Computed values

Within LAK on r2SCAN geometries, a Zn atom (bonded to 4 O; to 5 O without the defect; 3.50 Å from the defect) at an O vacancy with one H 2.8 Å away (charge -1; as H on metal; the missing O was bonded to 3 In; the metals nearest to the vacant site are In at 1.9 Å, In at 2.0 Å, In at 2.5 Å, In at 3.1 Å and In at 3.2 Å) in amorphous 4:2:3 indium-gallium-zinc oxide (remark: such values missed their lab check; a learned potential made the glass; metals trap two of the electrons, and in HSE06 such forms are almost never as stable as charge +1; the sign means little, as η is near 1) is found to have a ⁶⁷Zn NQCC (C_Q) of -13.8 MHz.
the reaction MoH2(EtCp)2* → MoH2(cyclo[C(CH2CH2)CHCHCHCH])(EtCp)* + H* on Mo(110) precovered with 9.1 O per nm² (periodic surface cell of 1.75 square nanometres) was studied in harmonic transition-state theory on rev-vdW-DF2 (remark: this method missed its lab check on clean surfaces' barriers; an adsorbate's ring lies on the surface, and has nearly left its metal; may be too fast, as any rise to the separated fragments isn't counted), where its log₁₀ of the forward rate constant kf (s⁻¹) at 200 °C equals 1.8, its log₁₀ of the forward rate constant kf (s⁻¹) at 300 °C equals 3.5 and its log₁₀ of the forward rate constant kf (s⁻¹) at 400 °C equals 4.7.
Within HSE06 on r2SCAN geometries, aluminum phosphide (AlP) (space group F-43m, cubic) (under uniaxial tension along [110], all other stress components relaxed) (remark: on a coarse k-mesh that may miss the band edges) is found to have a band gap at the r2SCAN maximum stress of 0.32 eV.
CH3CH(CH3)OH* dissociating to CH3CH(CH2)OH* + H* on Ru(0001) at 3.1 Me-amd/nm² (1.59 nm² cell, Me-amd: N,N'-dimethylacetamidinate) was studied in RPBE//rev-vdW-DF2 (remark: the barrier may be too high, as the path starts above the reactants' lowest state; the reactant is unbound in this method, so this means little), where its activation energy from the adsorbed reactant equals 2.60 eV.